Computed values

Crystal	Symmetry	Case	Functional	Mean atomic volume [Å³/atom]
cubic Ti₂FeRh	Fm3̄m	-	GGA-PBEsol	13.5
SrNiPdGaSi	P4/nmm	1 + 1 superlattice	r2SCAN meta-GGA	18.0
rhombohedral CeSnO₄	R3̄m	superlattice period 1 + 1	LAK	12.4
LaVN2	P4/mmm	-	HSE06 hybrid DFT	13.4